{"compound": "0.25 ML O(hcp)/Ru(0001)-(2×2)", "system": "O atom (bonded to H and C; donating an H bond to O) of intact adsorbed EtCOOH, adsorbate coverage of 0.99 per nm²", "method": "r2SCAN on r2SCAN+rVV10 geometries", "Bader charge of O (ground state) [e]": -1.25, "Bader charge of O (with the core hole, counting its charge) [e]": -0.76, "adsorbate's gain of Bader electrons with the core hole (which overstates the charge transfer)": 0.48}
{"compound": "amorphous InGaZnO4 surface with OH at an areal density of 6.9 nm⁻²", "system": "surface O atom (bonded to H and Ga, and to Ru of the adsorbate; donating an H bond to O; 0.4 Å below the adsorbate-free surface's top heavy atom) beside intact adsorbed RuO4, adsorbate coverage of 0.86 per nm²", "method": "r2SCAN on r2SCAN+rVV10 geometries", "remark": "one small patch, and a learned potential made the glass; the surface is metastable, as it has a lower form", "Bader charge of O (ground state) [e]": -1.29}
{"compound": "titanium silicide (TiSi2)", "space_group": "Fddd", "system": "O hopping between interstitial positions, a < b < c, at the highest saddle point for diffusion in the (010) plane, O coordinated by 2 Si and 1 Ti", "method": "DFT (r2SCAN)", "Bader charge of O [e]": -1.58, "Bader volume of O [Å³]": 10.2}
{"compound": "bare Ir(111) surface", "system": "O atom (in ClMoO2; bonded to Mo, and to Ir of the surface; one of 2 alike) of the adsorbed product of the step MoO2Cl2 → MoO2Cl* + Cl*, adsorbate coverage of 0.98 per nm²", "method": "r2SCAN on r2SCAN+rVV10 geometries", "remark": "the product may have lower forms", "Bader charge of O (ground state) [e]": -0.85, "Bader charge of O (with the core hole, counting its charge) [e]": -0.62, "adsorbate's gain of Bader electrons with the core hole (which overstates the charge transfer)": 0.85}
{"compound": "(-111)-oriented monoclinic HfO2 after surface hydroxylation (2.3 × 10¹⁴ terminal and 2.3 × 10¹⁴ bridging OH groups/cm²)", "system": "surface O atom (bonded to 2 Hf, and to Hf of the adsorbate; 0.6 Å below the adsorbate-free surface's top heavy atom) beside the adsorbed product of the step O-H* + O-Hf(OH)3* → (O)2Hf(OH)2* + H2O (earlier: HfCl4 binds at O-H and loses Cl as HCl, then H2O replaces the grafted group's Cl with OH, releasing HCl (three times)), adsorbate coverage of 0.76 per nm²", "method": "r2SCAN on r2SCAN+rVV10 geometries", "remark": "the product may have lower forms", "Bader charge of O (ground state) [e]": -1.27, "Bader charge of O (with the core hole, counting its charge) [e]": -0.76}
{"compound": "HfZrO4", "space_group": "Pc", "system": "interstitial O, polar orthorhombic phase, Hf and Zr in alternate (001) planes, charge 0, on the O site with 2 Zr at 2.04 to 2.16 Å and 1 Hf at 2.13 Å", "method": "DFT (r2SCAN)", "Bader charge of O (one atom 0.0 Å from the defect's centre) [e]": -0.70, "Bader charge of O (one atom 1.5 Å from the defect's centre) [e]": -0.71, "Bader charge of Hf (one atom 2.1 Å from the defect's centre) [e]": 2.64, "Bader charge of Zr (one atom 2.2 Å from the defect's centre) [e]": 2.66, "Bader charge of O (mean over 3 atoms 2.5 Å from the defect's centre) [e]": -1.31, "Bader charge of O (mean over 2 atoms 2.7 Å from the defect's centre) [e]": -1.33}
{"compound": "bare Co(0001)", "system": "O atom (in Cl2MoO; bonded to Mo, and to 2 Co of the surface) of reacted MoOCl4 (split into Cl2MoO (on Co) and 2 × Cl (on Co)), coverage 1.19 per nm²", "method": "r2SCAN on r2SCAN+rVV10 geometries", "remark": "other products may be lower", "Bader charge of O (ground state) [e]": -0.98, "Bader charge of O (with the core hole, counting its charge) [e]": -0.70, "adsorbate's gain of Bader electrons with the core hole (which overstates the charge transfer)": 0.85}
{"compound": "low quartz (SiO2)", "system": "Si_i defect, q = +2", "method": "DFT (r2SCAN)", "Bader charge of O (one atom 4.5 Å from the defect's centre) [e]": -1.61, "Bader charge of Si (one atom 4.6 Å from the defect's centre) [e]": 3.22, "Bader charge of Si (one atom 4.7 Å from the defect's centre) [e]": 3.22}
{"compound": "(2×1)-reconstructed Si(100) surface with one Si–OH and one Si–H per dimer, all Si–OH on the same side of the row", "system": "surface O atom (bonded to H and Si, and to Ta of the adsorbate; 0.1 Å above the adsorbate-free surface's top heavy atom) beside intact adsorbed Ta(NMe2)5, adsorbate coverage of 0.85 per nm²", "method": "r2SCAN on r2SCAN+rVV10 geometries", "Bader charge of O (ground state) [e]": -1.47, "Bader charge of O (with the core hole, counting its charge) [e]": -0.92}
{"compound": "tetragonal GeO2", "system": "F_O-Vac_O complex, q = +1", "method": "DFT (r2SCAN)", "Bader charge of O (one atom 5.0 Å from the defect's centre) [e]": -1.30, "Bader charge of O (one atom 5.2 Å from the defect's centre) [e]": -1.31}
{"compound": "bixbyite In2O3", "space_group": "Ia-3", "system": "F on O's site, charge +1", "method": "DFT (r2SCAN)", "Bader charge of O (mean over 2 atoms 3.6 Å from the defect's centre) [e]": -1.28}
{"compound": "hydroxylated α-Al2O3(0001) termination with 15.3 μ-OH/nm²", "system": "surface O atom (bonded to H and 2 Al, and to Hf of the adsorbate; donating 2 H bonds to O; level with the adsorbate-free surface's top heavy atom; one of 3 alike) beside intact adsorbed HfI4, adsorbate coverage of 0.73 per nm²", "method": "r2SCAN on r2SCAN+rVV10 geometries", "Bader charge of O (ground state) [e]": -1.48, "Bader charge of O (with the core hole, counting its charge) [e]": -0.94, "range of the initial-state O 1s shifts over the like atoms (highest less lowest) [eV]": 0.17}
{"compound": "hydroxylated monoclinic ZrO2 (-111) facet with 4.5 μ-OH groups per nm²", "system": "surface O atom (bonded to 2 Zr; accepting an H bond from N; 0.4 Å below the adsorbate-free surface's top heavy atom) beside reacted HfCp(NMe2)3 (turned into C11H24HfN3 (with H from the slab, on O)), adsorbate coverage of 0.75 per nm²", "method": "r2SCAN on r2SCAN+rVV10 geometries", "remark": "other products may be lower", "Bader charge of O (ground state) [e]": -1.25, "Bader charge of O (with the core hole, counting its charge) [e]": -0.78}
{"compound": "amorphous HfO2 sandwiched between two Ru(0001) electrodes", "system": "O atom (bonded to 3 Hf at 2.15 to 2.20 Å and 1 Ru at 2.17 Å; 2.2 Å into the amorphous HfO2 from the electrode's outer plane) in a stack", "method": "DFT (r2SCAN)", "remark": "one small model of the interface; the stack has a lower, rebuilt form", "Bader charge of O (ground state) [e]": -1.32, "gain of electrons on the atom with a core hole (in the bands within about 1 eV of the Fermi level)": -0.02}
{"compound": "bare W(110) surface", "system": "O atom (in C5MoO5; bonded to C, and to W of the surface) of the adsorbed product of the step Mo(CO)6 → Mo(CO)5* + CO*, adsorbate coverage of 0.88 per nm²", "method": "r2SCAN on r2SCAN+rVV10 geometries", "remark": "the product may have lower forms", "Bader charge of O (ground state) [e]": -1.13, "Bader charge of O (with the core hole, counting its charge) [e]": -0.75, "adsorbate's gain of Bader electrons with the core hole (which overstates the charge transfer)": 0.86}
{"compound": "bare TiN(100)", "system": "O atom (bonded to C, and to Ti of the surface; accepting an H bond from O) of intact adsorbed acetylacetone (enol), coverage 0.86 per nm²", "method": "r2SCAN on r2SCAN+rVV10 geometries", "Bader charge of O (ground state) [e]": -1.23, "Bader charge of O (with the core hole, counting its charge) [e]": -0.75, "adsorbate's gain of Bader electrons with the core hole (which overstates the charge transfer)": 0.50}
{"compound": "beta-Si3N4", "system": "Ge_Si-O_N complex, charge +1, on the N site with 3 Si at 1.73 Å, atom: O with 2 Si at 1.76 to 1.77 Å and 1 Ge at 1.93 Å, part of the defect", "method": "DFT (r2SCAN)", "Bader charge of O (ground state) [e]": -1.58}
{"compound": "clean CoSi2(111) surface with Si–Co–Si trilayer termination", "system": "O atom (in C4CoO4; bonded to C; O-C 1.15 Å; one of 6 alike) of reacted Co2(CO)8 (split into 2 × C4CoO4 (on Co and Si)), adsorbate coverage of 0.91 per nm²", "method": "r2SCAN on r2SCAN+rVV10 geometries", "remark": "other products may be lower", "Bader charge of O (ground state) [e]": -1.16, "Bader charge of O (with the core hole, counting its charge) [e]": -0.72, "adsorbate's gain of Bader electrons with the core hole (which overstates the charge transfer)": 0.80, "range of the initial-state O 1s shifts over the like atoms (highest less lowest) [eV]": 0.48}
{"compound": "gaseous bis(1-dimethylamino-2-methyl-2-propoxo)nickel (Ni(dmamp)2)", "system": "O atom (bonded to C and Ni; one of 2 alike), isolated molecule", "method": "r2SCAN on r2SCAN+rVV10 geometries", "Bader charge of O (ground state) [e]": -1.13, "Bader charge of O (with the core hole, counting its charge) [e]": -0.69}
{"compound": "Ge", "system": "C_Ge-O_i complex, at the measured lattice, charge 0, atom: O with 2 Ge at 1.77 to 1.80 Å, part of the defect", "method": "DFT (r2SCAN)", "Bader charge of O (ground state) [e]": -1.22}
{"compound": "gallium oxide (Ga2O3)", "space_group": "C2/m", "system": "β-Ga2O3 type, monoclinic angle 104°, a > c > b", "method": "DFT (r2SCAN)", "Bader charge of O (on the site beside 4 Ga) [e]": -1.31, "Bader charge of Ga (on the site beside 6 O) [e]": 2.00, "Bader charge of O (on the site beside 3 Ga) [e]": -1.30, "Bader charge of Ga (on the site beside 4 O) [e]": 1.91}
{"compound": "clean RuAl(110) surface", "system": "O atom (in CHO2; bonded to C, and to Al and Ru of the surface) of reacted HCOOH (split into CHO2 (on Al and Ru) and H (on Ru)), adsorbate coverage of 1.00 per nm²", "method": "r2SCAN on r2SCAN+rVV10 geometries", "remark": "other products may be lower", "Bader charge of O (ground state) [e]": -1.30, "Bader charge of O (with the core hole, counting its charge) [e]": -0.82, "adsorbate's gain of Bader electrons with the core hole (which overstates the charge transfer)": 0.66}
{"compound": "bare Mo(110) surface", "system": "O atom (bonded to C, and to Mo of the surface) of intact adsorbed Mo(CO)6, adsorbate coverage of 0.89 per nm²", "method": "r2SCAN on r2SCAN+rVV10 geometries", "remark": "partly dissociated, with a bond stretched by over 18%", "Bader charge of O (ground state) [e]": -1.19, "Bader charge of O (with the core hole, counting its charge) [e]": -0.78, "adsorbate's gain of Bader electrons with the core hole (which overstates the charge transfer)": 0.87}
{"compound": "hydroxylated (0001) surface of wurtzite ZnO with 5.6 bridging OH groups per nm²", "system": "surface O atom (bonded to 2 H and Zn; donating 2 H bonds to O; 0.6 Å above the adsorbate-free surface's top heavy atom) beside reacted acetylacetone (enol) (split into C5H7O2 (on Zn) and H (on O)), adsorbate coverage of 0.92 per nm²", "method": "r2SCAN on r2SCAN+rVV10 geometries", "remark": "the slab has an unscreened polarization field; other products may be lower", "Bader charge of O (ground state) [e]": -1.33, "Bader charge of O (with the core hole, counting its charge) [e]": -0.85}